According to DFT-r2SCAN, K2BaS12O12 in P2/c has an O 2p orbital occupancy per atom of 4.9 and an O 2p-band center vs. VBM (occupied states) of -3.55 eV.
At the r2SCAN+rVV10 level, C10H15N5O6PbS2 in P-1 shows a S 3p orbital occupancy per atom of 3.8 and a S 3p-band center vs. VBM (occupied states) of -4.33 eV.
At the r2SCAN+U level, Ba3Fe3O8 in Amm2 shows a Ba 5p orbital occupancy per atom of 5.9, an occupied Ba 5p band centre relative to EF of -11.65 eV, a Fe 3d orbital occupancy per atom of 5.7, an occupied Fe 3d band centre relative to EF of -6.16 eV, an O 2p orbital occupancy per atom of 5.2 and an occupied O 2p band centre relative to EF of -2.99 eV.
At the r2SCAN+rVV10 level, CaZnAsCl in R-3m shows a Cl 3p orbital occupancy per atom of 5.7 and a Cl 3p-band center vs. VBM (occupied states) of -4.41 eV.
At the DFT-r2SCAN level, Fr2HfTe3O12 in R-3m shows an O 2p orbital occupancy per atom of 5.0 and an O 2p-band center vs. VBM (occupied states) of -2.19 eV.
According to r2SCAN+rVV10, Ca3Sn4Te8 in C2/m has a Sn 5s orbital occupancy per atom of 1.8, an occupied Sn 5s band centre relative to EF of -6.23 eV, a Sn 5p orbital occupancy per atom of 2.0, a Te 5s orbital occupancy per atom of 1.8, an occupied Te 5s band centre relative to EF of -10.96 eV and a Te 5p orbital occupancy per atom of 4.7.
At the DFT-r2SCAN level, Ba3Rh4Ge16 in I4/mmm shows a Ba 5p orbital occupancy per atom of 6.0, an occupied Ba 5p band centre relative to EF of -13.65 eV, a Rh 4d orbital occupancy per atom of 8.4, an occupied Rh 4d band centre relative to EF of -2.96 eV, a Ge 4s orbital occupancy per atom of 1.5 and an occupied Ge 4s band centre relative to EF of -8.37 eV.
At the DFT-r2SCAN level, Pd12Cu3Ga in P4/mmm shows a Ga 4p orbital occupancy per atom of 2.0 and an occupied Ga 4p band centre relative to EF of -3.96 eV.
According to DFT-r2SCAN, Mg3Zn in Cmcm has a Zn 3d orbital occupancy per atom of 10 and an occupied Zn 3d band centre relative to EF of -7.58 eV.
According to DFT-r2SCAN, Mn2NiZnN in P4/mmm has a N 2p orbital occupancy per atom of 4.4 and an occupied N 2p band centre relative to EF of -6.45 eV.
According to DFT-r2SCAN, LaAu7Zn5 in Imm2 has a Zn 3d orbital occupancy per atom of 10 and an occupied Zn 3d band centre relative to EF of -7.79 eV.
According to DFT-r2SCAN, Pd4AuBi in C2/m has a Pd 4d orbital occupancy per atom of 9.4, an occupied Pd 4d band centre relative to EF of -2.49 eV, an Au 5d orbital occupancy per atom of 9.7, an occupied Au 5d band centre relative to EF of -4.41 eV, a Bi 6s orbital occupancy per atom of 1.7 and an occupied Bi 6s band centre relative to EF of -11.37 eV.